Calculated properties

NbTi3CN3 (P3m1); GGA-PBEsol (remark: without LO-TO splitting); highest optical phonon frequency at Γ 656 cm-1
NaBi₂TaO₆ (R3), +3% (101̄0) biaxial strain; r²SCAN (remark: without LO-TO splitting); highest optical phonon frequency at Γ 729 cm-1
LiC₂HO₂ (P1̄); r²SCAN (remark: without LO-TO splitting); highest optical phonon frequency at Γ 3180 cm-1
Ca2LuWO6 (C2/m); r²SCAN (remark: without LO-TO splitting); highest optical phonon frequency at Γ 795 cm-1